DFT results

r2SCAN meta-GGA gives a Ga atom (bonded to 5 O; 3.87 Å from the defect) at an O vacancy holding one H (charge -1; as H on metal; the missing O was bonded to 2 In and 2 Zn; nearest metals In at 1.7 Å, Zn at 1.8 Å, In at 2.1 Å, Zn at 2.3 Å and Ga at 3.4 Å) in amorphous InGaZnO4 of low density (5.24 g/cm³) (remark: not checked against measurements; a learned potential made the glass; it may ionize in a larger cell; metals trap two of the electrons, and in HSE06 such forms are almost never as stable as charge +1; without the cell's charged background, about 0.2 eV higher per unit of positive charge; with the core hole its sign may differ) an initial-state Ga 1s core-level binding energy shift relative to the Ga average in the defect-free film of -0.15 eV and an initial-state contribution to the Ga 1s binding energy shift, referenced to the same atom with no defect present of -0.03 eV.